First-principles data

Formula & Space group & System & Method & Remark & Isotropic hyperfine parameter a for ²⁷Al [MHz] & ²⁷Al anisotropic hyperfine constant b (A∥ = a + 2b) [MHz] \\
\hline
wurtzite AlN & P63mc & Tc on Al's site, charge -2, spin 2, about Cs symmetry, nucleus: Al with 4 N at 1.87 to 1.90 Å, 5.09 Å from the atom with the most spin, mean of 2 alike & DD-PBE0 on HSE06 geometries & the isotropic part lacks core polarization & 4.01 & 0.34 \\